{"compound": "Hf₃GeO₈", "space_group": "P-43m", "system": "aluminum incorporated on the germanium sublattice (Al_Ge), at the allowed chemical potentials that minimize its formation energy", "method": "r2SCAN with HSE06 band edges", "formation energy with Fermi level at valence band top (charge 0) [eV]": 1.95, "formation energy with Fermi level at valence band top (charge -1) [eV]": 2.93}